* GdPd2Pb in Fm-3m: r²SCAN density 11.77 g/cm3, E_hull (compound itself excluded from the hull) 26 meV per atom, crystal binding energy relative to isolated atoms 4.46 eV atom⁻¹, DOS(EF) 0.52 per eV per atom
* RuIrGaGe2 in P-4c2: r²SCAN density 10.98 g/cm3, E_hull (compound itself excluded from the hull) 24 meV per atom, crystal binding energy relative to isolated atoms 5.17 eV atom⁻¹
* Cs3TaS4 in I-43m: GGA-PBE density 3.77 g/cm3, E_hull (compound itself excluded from the hull) 58 meV per atom, crystal binding energy relative to isolated atoms 4.09 eV atom⁻¹
* dicopper antimonide in P4/nmm: r²SCAN density 8.53 g/cm3, E_hull (compound itself excluded from the hull) 31 meV per atom, crystal binding energy relative to isolated atoms 3.41 eV atom⁻¹, DOS(EF) 0.27 per eV per atom [experiment: density = 8.339 g/cm³]
* Na2UF6 in P321: r2SCAN+U density 5.79 g/cm3 [experiment: density = 5.74 g/cm³ (β2, hexagonal, X-ray diffraction)]
* Rb2ZnPdF6 in I4/m: r²SCAN density 4.81 g/cm3, E_hull (compound itself excluded from the hull) 43 meV per atom, crystal binding energy relative to isolated atoms 3.67 eV atom⁻¹
* perovskite potassium zinc trifluoride: r²SCAN density 4.05 g/cm3, E_hull (compound itself excluded from the hull) -23 meV per atom, crystal binding energy relative to isolated atoms 3.83 eV atom⁻¹ [experiment: density = 4.02 g/cm³ (perovskite)]
* nickel(III) phosphate in C2/c: r2SCAN+rVV10 density 4.35 g/cm3, crystal binding energy relative to isolated atoms 5.12 eV atom⁻¹, DOS(EF) 0.09 per eV per atom
* Pb3La2Nd4O6 in I4/mmm: r²SCAN density 7.44 g/cm3, E_hull (compound itself excluded from the hull) -27 meV per atom, DOS(EF) 0.30 per eV per atom
* Li2Mn3Fe2O10 in Cm: r2SCAN+U density 4.44 g/cm3, E_hull (compound itself excluded from the hull) 47 meV per atom
* YTe in P63/mmc: GGA-PBE density 6.11 g/cm3, crystal binding energy relative to isolated atoms 4.66 eV atom⁻¹, DOS(EF) 0.42 per eV per atom
* LiBeAlF6 in P1: r²SCAN density 2.82 g/cm3, E_hull (compound itself excluded from the hull) 93 meV per atom, crystal binding energy relative to isolated atoms 5.09 eV atom⁻¹
* magnesium manganese(III) oxide in P4_122: r²SCAN density 4.51 g/cm3, E_hull (compound itself excluded from the hull) -4 meV per atom, crystal binding energy relative to isolated atoms 5.15 eV atom⁻¹
* YScS3 in Pnma: r²SCAN density 3.59 g/cm3, crystal binding energy relative to isolated atoms 5.70 eV atom⁻¹ [experiment: YScS3 (orthorhombic, Pna21): density = 3.63 g/cm³ (single crystal, X-ray density)]
* LaMnOTe in P2_1/m: r2SCAN+rVV10 density 6.74 g/cm3, crystal binding energy relative to isolated atoms 5.35 eV atom⁻¹, DOS(EF) 0.21 per eV per atom
* MnMoF6 in R-3: GGA-PBE density 3.45 g/cm3, E_hull (compound itself excluded from the hull) -40 meV per atom, crystal binding energy relative to isolated atoms 4.55 eV atom⁻¹, DOS(EF) 0.73 per eV per atom
* Zr3Ni8Ga5 in Pm-3m: GGA-PBE density 8.14 g/cm3, E_hull (compound itself excluded from the hull) 46 meV per atom, crystal binding energy relative to isolated atoms 4.84 eV atom⁻¹, DOS(EF) 0.66 per eV per atom
* Tl2SnS3 in P2_1/m: r2SCAN+rVV10 density 6.80 g/cm3, E_hull (compound itself excluded from the hull) 9 meV per atom, crystal binding energy relative to isolated atoms 3.41 eV atom⁻¹ [experiment: Tl2SnS3 (monoclinic, C2/m): density = 6.34 g/cm³]
* KMnFeF6 in Pmmm: r2SCAN+rVV10 density 3.39 g/cm3, E_hull (compound itself excluded from the hull) 15 meV per atom, crystal binding energy relative to isolated atoms 4.49 eV atom⁻¹
* ordered Cs0.25K0.75B3H8 in Pmm2: r²SCAN density 1.39 g/cm3, E_hull (compound itself excluded from the hull) 58 meV per atom, crystal binding energy relative to isolated atoms 3.43 eV atom⁻¹
* Ca2HfVO6 in P2_1/c: r2SCAN+U density 5.74 g/cm3
* V2Mn2Fe in P4/nmm: r²SCAN density 6.60 g/cm3, E_hull (compound itself excluded from the hull) 35 meV per atom, crystal binding energy relative to isolated atoms 4.24 eV atom⁻¹, DOS(EF) 0.42 per eV per atom
* ZrWB2 in Amm2: GGA-PBE density 10.46 g/cm3, E_hull (compound itself excluded from the hull) 133 meV per atom, crystal binding energy relative to isolated atoms 7.40 eV atom⁻¹, DOS(EF) 0.20 per eV per atom
* Ca2CdAs2 in Cmc21: r2SCAN+rVV10 density 4.54 g/cm3, E_hull (compound itself excluded from the hull) -51 meV per atom, crystal binding energy relative to isolated atoms 3.50 eV atom⁻¹
* Cr3VCl2F6 in C2/m: r2SCAN+rVV10 density 3.43 g/cm3, E_hull (compound itself excluded from the hull) 185 meV per atom, crystal binding energy relative to isolated atoms 4.36 eV atom⁻¹
* YMgSn in P6_3/mmc: r²SCAN density 5.13 g/cm3, crystal binding energy relative to isolated atoms 3.60 eV atom⁻¹, DOS(EF) 0.23 per eV per atom
* Y2Co3Al in P4_332: r²SCAN density 6.39 g/cm3, E_hull (compound itself excluded from the hull) 63 meV per atom, crystal binding energy relative to isolated atoms 4.52 eV atom⁻¹, DOS(EF) 0.86 per eV per atom
* GdScSi in P4/nmm: r2SCAN+rVV10 density 5.55 g/cm3, E_hull (compound itself excluded from the hull) 11 meV per atom, crystal binding energy relative to isolated atoms 5.17 eV atom⁻¹, DOS(EF) 0.54 per eV per atom
* Sr2NiPoO6 in C2/m: r2SCAN+U density 6.78 g/cm3, E_hull (compound itself excluded from the hull) -9 meV per atom
* Li7Ir2 in P-3m1: r²SCAN density 6.00 g/cm3, crystal binding energy relative to isolated atoms 2.78 eV atom⁻¹, DOS(EF) 0.36 per eV per atom
* K2PdSe2 in Immm: r²SCAN density 4.20 g/cm3, E_hull (compound itself excluded from the hull) -54 meV per atom, crystal binding energy relative to isolated atoms 3.23 eV atom⁻¹
* Tl2Zn3Se4 in C222: r2SCAN+rVV10 density 6.89 g/cm3, E_hull (compound itself excluded from the hull) 69 meV per atom, crystal binding energy relative to isolated atoms 2.91 eV atom⁻¹